We ran r²SCAN on Ar solute at the (10-12)[1-210] symmetrical tilt grain boundary in hcp Ru (substituted for Ru where the boundary is most open, one solute atom per 0.69 nm² of grain boundary) (remark: this method missed its lab check) and found that its dopant or impurity segregation energy, bulk Ru substitutional site as zero (negative if trapped) is -1.56 eV. When S at the coincidence boundary between Ru (0001) and WC-prototype TaN (0001) terminated by N (substitutional solute on the Ru sublattice at 1.0 Å from the interfacial plane, 1.01 nm² per solute, 16:13 supercell matching, rotation 13.9°, in-plane strain in TaN of 2.2% and 2.2%) is calculated with r²SCAN (remark: not checked against measurements; an idealized interface, with no sites tried inside the TaN), the dopant or impurity segregation energy, bulk Ru substitutional site as zero (negative if trapped) is -0.63 eV.